| Formula | System | Method | Remark | Result |
|---|---|---|---|---|
| F in place of one Al atom 4.7 Å below the Al-terminated θ-CuAl2(001) surface | F relaxes off the site | rev-vdW-DF2 | - | height of F relative to the top atomic plane of the clean surface -6.27 angstrom; off-site displacement of F 1.96 angstrom; F–Al nearest-neighbour distance 1.86 angstrom; Bader charge of the fluorine atom -1.02 e; maximum relaxation distance of any host atom 0.37 angstrom |
| Mo(100) with one Mo atom 4.6 Å below the surface replaced by Ti | - | rev-vdW-DF2 | - | height of Ti relative to the top atomic plane of the clean surface -4.60 angstrom; off-site displacement of Ti 0.00 angstrom; Ti–Mo nearest-neighbour distance 2.72 angstrom; Bader charge of the titanium atom 1.04 e; maximum relaxation distance of any host atom 0.02 angstrom |
| rutile titanium(IV) oxide | magnesium atom occupying a titanium lattice site | DD-RSH-CAM | - | transition level (0/2-) above Ev 0.81 eV; transition level (0/2-) below Ec 3.28 eV |
| VO2(C2H3O2)(OH)⁻ (aq) | tetrahedral, singlet, ligand bound by 1 carboxyl O; ligand, in any protonation state: acetate | B3LYP-D4/C-PCM with no outer waters | - | bond distance between the vanadium centre and the carboxyl O donor atom 1.888 angstrom; length of the terminal V–oxo bond 1.623 angstrom; V–OH distance 1.811 angstrom |
| AlH3(N(CH3)3) adsorbed on Al/Ni-terminated NiAl(110) precovered with 3.7 (Cp) per nm² | 1.64 nm² surface supercell | rev-vdW-DF2 | this method missed its lab check on clean surfaces | E_ads (negative if bound) -0.95 eV |
| pair of adjacent Te vacancies in the same atomic plane of a freestanding 2H-WTe2 monolayer | - | rev-vdW-DF2 | not checked against measurements | neutral-state formation energy with the Te chemical potential set to elemental solid Te 4.55 eV |
| bare Si(100)-p(2×2) surface with asymmetric dimers | one impact of a neutral 5 eV Cl atom, perpendicular incidence, nominal impact point 0.1 Å from the topmost Si, incidence axis 0.10 Å from Si in the top layer and 1.82 Å from Si 1.4 Å below that layer, Ts = 0 K | RPBE on r2SCAN geometries | not checked against measurements; one trajectory, not a mean | lasting energy change (of the relaxed slab holding the Cl and whatever left it, at rest, over the untouched slab and the free projectile) -3.31 eV |
| neutral Cs atom interacting with a neutral Pb atom in vacuum | pair energy minus the sum of the isolated-atom energies, lowest state found | scalar-relativistic Hartree-Fock | not checked against measurements; lacks spin-orbit coupling, which matters here | interaction potential at an internuclear distance of 2 Å 12.47 eV; interaction potential at an internuclear distance of 2.2 Å 6.848 eV; interaction potential at an internuclear distance of 2.4 Å 3.827 eV; interaction potential at an internuclear distance of 2.6 Å 1.873 eV; interaction potential at an internuclear distance of 2.8 Å 0.518 eV; interaction potential at an internuclear distance of 3 Å -0.281 eV |
| otherwise H-covered Si(001)-2×1 | reaction SiHCl3(g) → SiHCl2* + Cl* (dissociative adsorption) at neighbouring atoms of two dimers in one row (bare Ge and bare Ge), 2.36 nm² cell | r2SCAN+rVV10 | - | bond distance of the new Si-Ge bond in the product state 2.38 angstrom; bond distance of the new Cl-Ge bond in the product state 2.20 angstrom |
| neutral P atom interacting with a neutral Pt atom in vacuum | pair energy minus the sum of the isolated-atom energies, lowest state found | scalar-relativistic r2SCAN | not checked against measurements; lacks spin-orbit coupling, which matters here | interaction potential at an internuclear distance of 1.6 Å 1.418 eV; interaction potential at an internuclear distance of 1.8 Å -3.171 eV; interaction potential at an internuclear distance of 2 Å -4.264 eV |
| dissociation of adsorbed RuCl into adsorbed Ru and Cl on Ru(0001) with 11.8 preadsorbed O atoms per nm² | 1.02 nm² surface supercell | RPBE//rev-vdW-DF2 | the layer rearranges into a higher form than its reference, and a lower one may exist; no saddle, and the path may rise further | E_max(proposed path) − E(adsorbed reactant) 1.01 eV; proposed-path peak energy vs. separately adsorbed products 0.15 eV |
| V_O at the 180° domain wall parallel to (010) in the polar orthorhombic Pca2₁ phase of HfO2 | tetragonal mode preserved across the wall, polar layers in registry, charge state +2, defect at (0.25, 0.75, 0.25) in the nonpolar parent cell, 3-fold coordinated O site, one defect per 106 Å² of wall | PBEsol on r2SCAN+rVV10 geometries | not checked against measurements; uncorrected for its images' field, which can attract the wall | magnitude of the defect energy difference between the two domains 0.012 eV |
| 2H-aluminium nitride | yttrium atom occupying an aluminum lattice site, in the q = 0 charge state | DFT-r2SCAN | such values missed their lab check | nitrogen 1s initial-state chemical shift in binding energy, referenced to the perfect lattice and averaged over the 3 atoms in the lower-valued of 2 distinct sets lying 2.2 Å from the centre of the defect -0.49 eV; initial-state chemical shift of the nitrogen 1s binding energy, referenced to the perfect lattice, for the atom with the higher value of 2 distinct kinds lying 2.2 Å from the centre of the defect -0.27 eV; N 1s binding energy shift relative to defect-free bulk in the initial-state approximation (single atom 2.9 Å from the defect centre) 0.46 eV; N 1s core-electron binding energy shift ΔCEBE referenced to defect-free bulk (initial-state model, mean of 2 atoms at a distance of 3.6 Å from the defect centre) 0.16 eV |
| antipolar orthorhombic (Pbca) Hf0.5Zr0.5O2 with Y on 9.38% of the cation sites and P on 9.38% of the cation sites | stress-free, one quasi-random Hf13Zr13Y3P3O64 cell | DFT-PBEsol | not checked against measurements | minimum pseudocubic lattice parameter 5.038 angstrom; pseudocubic lattice parameter bpc, with apc ≤ bpc ≤ cpc 5.147 angstrom; length of the longest pseudocubic cell edge 5.290 angstrom |
| Ge(001)-(2×1)-H surface with the in-plane lattice strained +1.5% from its unstrained value | reaction H* + H* → H2(g) (recombinative desorption; both atoms leave one Ge atom) with both atoms from the first of two neighbouring top atoms that aren't dimerised (GeH-H and GeH-H), surface cell area 2.64 nm² | r2SCAN+rVV10 | - | ZPE correction to the barrier -0.11 eV; ZPE(separated products) − ZPE(initial state) -0.13 eV |
| wurtzite AlN containing 33.3 at.% lanthanum relative to total cations | (0001) film, εxx = εyy = -1%, single SQS cell (Al32La16N48), single ferroelectric domain | DFT (LDA) | not checked against measurements | elastic stiffness coefficient c11 (Voigt notation) 206 GPa; elastic stiffness coefficient c12 (Voigt notation) 121 GPa; elastic stiffness coefficient c13 (Voigt notation) 106 GPa; elastic stiffness coefficient c33 (Voigt notation) 246 GPa; elastic stiffness coefficient c44 (Voigt notation) 40 GPa |